First-principles data

DFT (r2SCAN) run on tetragonal Ba2ZnGa4Al3 in P-4m2, No. 115 finished: dimensionless electron–phonon coupling (EPC) strength λ = 0.38, Σλ_ν/λ for the three lowest phonon branches (ν = 1–3) = 19 %, critical temperature for superconductivity = 0.15 K, Tc^aniso = 0.14 K, Tc (McMillan) = 0.18 K, critical temperature Tc estimated with the Allen–Dynes equation = 0.18 K